According to HSE06 + spin-orbit coupling, holes in BaSr3Si2 (space group Pmc21) has a highest power factor normalised by the relaxation time at 600 K with a Seebeck coefficient of magnitude no less than 100 microvolts per K of 13 ×10¹⁰ W/(m K² s).
According to HSE06 + spin-orbit coupling, holes in Bi4As2S3 (space group P-3m1) has a highest power factor normalised by the relaxation time at 600 K with a Seebeck coefficient of magnitude no less than 100 microvolts per K of 24 ×10¹⁰ W/(m K² s).